First-principles data

Calculations on an O atom (bonded to 4 In; to 3 In without the defect; 2.63 Å from the defect) at an O vacancy holding two H (charge 0; as two H on metals; the missing O was bonded to 3 In; nearest metals In at 2.0 Å, In at 2.1 Å, In at 2.2 Å, In at 3.3 Å and Zn at 3.3 Å) in a-InZnO (In:Zn = 5:1) with LAK on r2SCAN geometries (remark: such values missed their lab check; a learned potential made the glass) yield a quadrupole coupling C_Q of ¹⁷O of 2.28 MHz.
Calculations on an O atom (bonded to 3 In and 1 Zn at 1.98 to 2.18 Å) in amorphous In-Zn oxide (In:Zn = 1:2) (defect-free, quenched sample 3) with r2SCAN with semicore states (remark: such values missed their lab check; a learned potential made the glass) yield a quadrupole coupling C_Q of ¹⁷O of -1.84 MHz.
With r2SCAN with semicore states, we obtain for an O atom (bonded to 4 Ga at 1.86 to 2.14 Å) in a-InGaO (In:Ga = 1:5) (quenched, defect-free, sample ID 8) (remark: such values missed their lab check; a learned potential made the glass) a quadrupole coupling C_Q of ¹⁷O of 2.57 MHz.
Calculations on an O atom (bonded to 2 In, 1 Ga and 1 Zn; 3.39 Å from the defect) at an O vacancy (charge +2; the missing O was bonded to 3 In and 1 Zn; nearest metals In at 2.3 Å, In at 2.3 Å, In at 2.4 Å, Zn at 2.8 Å and Zn at 3.3 Å) in a-InGaZnO (In:Ga:Zn = 2:1:3) with HSE06 on r2SCAN geometries (remark: such values missed their lab check; a learned potential made the glass) yield a quadrupole coupling C_Q of ¹⁷O of -1.35 MHz.
Calculations on an O atom (bonded to 1 Ga and 3 Zn; to 2 Ga and 2 Zn without the defect; 2.85 Å from the defect) at an O vacancy (charge +2; the missing O was bonded to 3 Zn; nearest metals Zn at 2.1 Å, Zn at 2.7 Å, Zn at 2.7 Å, Ga at 3.2 Å and Zn at 3.3 Å) in amorphous Ga-Zn oxide (Ga:Zn = 1:2) with HSE06 on r2SCAN geometries (remark: such values missed their lab check; a learned potential made the glass; includes a lasting rearrangement of the glass) yield a quadrupole coupling C_Q of ¹⁷O of 2.25 MHz.
Calculations on an O atom (bonded to 2 In and 1 Ga; 2.78 Å from the defect) at an O vacancy holding two H (charge +2; as one H on metal and a hydroxyl; the missing O was bonded to 1 In, 2 Ga and 1 Zn; nearest metals Ga at 1.8 Å, Ga at 2.3 Å, In at 2.4 Å, Zn at 2.8 Å and Ga at 3.4 Å) in amorphous In-Ga-Zn oxide (In:Ga:Zn = 2:3:1) with r²SCAN (remark: such values missed their lab check; a learned potential made the glass) yield a quadrupole coupling C_Q of ¹⁷O of 4.80 MHz and a field-gradient asymmetry η of 0.30.
Calculations on an O atom (bonded to 2 In, 1 Ga and 1 Zn at 1.86 to 2.35 Å) in amorphous In-Ga-Zn oxide (In:Ga:Zn = 5:1:6) (defect-free, quenched sample 5) with r2SCAN with semicore states (remark: such values missed their lab check; a learned potential made the glass) yield a quadrupole coupling C_Q of ¹⁷O of 2.73 MHz.
Calculations on an O atom (bonded to 1 In and 2 Ga; 2.73 Å from the defect) at an O vacancy (charge +2; the missing O was bonded to 2 In, 1 Ga and 1 Zn; nearest metals Zn at 2.0 Å, Ga at 2.5 Å, In at 2.6 Å, In at 2.7 Å and Ga at 2.8 Å) in a-InGaZnO (In:Ga:Zn = 2:1:2) with r²SCAN (remark: such values missed their lab check; a learned potential made the glass) yield a quadrupole coupling C_Q of ¹⁷O of 5.26 MHz and a field-gradient asymmetry η of 0.15.